Computed values

crystal & space group & theory & remark & maximum zone-center phonon frequency (no LO-TO splitting) [cm⁻¹] \\
\hline
Sr4SbAs & Cmcm & DFT (PBEsol) & without LO-TO splitting & 160 \\